Calculated properties

gaseous ZrF3(NH2) (name: amidotrifluorozirconium) was studied in binary-encounter-Bethe (BEB) theory on G0W0 levels//ωB97X-D3(BJ) (remark: not checked against measurements), where its total EI cross section (12 eV) equals 0.125 Å², its total EI cross section (15 eV) equals 0.488 Å², its total EI cross section (20 eV) equals 2.35 Å², its total EI cross section (30 eV) equals 5.36 Å², its total EI cross section (50 eV) equals 8.44 Å² and its total EI cross section (70 eV) equals 9.67 Å².

gaseous AuCl2 (name: gold dichloride) was studied in binary-encounter-Bethe (BEB) theory on Hartree-Fock orbitals with an ωB97M-V threshold (remark: not checked against measurements), where its total EI cross section (12 eV) equals 0.0677 Å² and its total EI cross section (15 eV) equals 1.06 Å².

Within binary-encounter-Bethe (BEB) theory on G0W0 levels//ωB97X-D3(BJ), gaseous SnCl3(SMe) (name: trichloro(methanethiolato)tin) (remark: not checked against measurements) is found to have a total EI cross section (12 eV) of 0.387 Å², a total EI cross section (15 eV) of 3.00 Å², a total EI cross section (20 eV) of 8.06 Å², a total EI cross section (30 eV) of 14.8 Å², a total EI cross section (50 eV) of 19.7 Å² and a total EI cross section (70 eV) of 20.3 Å².

gaseous HfCl2Br2 (name: dibromodichlorohafnium) was studied in binary-encounter-Bethe (BEB) theory on G0W0 levels//ωB97X-D3(BJ) (remark: not checked against measurements), where its total EI cross section (12 eV) equals 0.233 Å², its total EI cross section (15 eV) equals 3.08 Å², its total EI cross section (20 eV) equals 8.07 Å², its total EI cross section (30 eV) equals 14.1 Å², its total EI cross section (50 eV) equals 18.3 Å² and its total EI cross section (70 eV) equals 18.8 Å².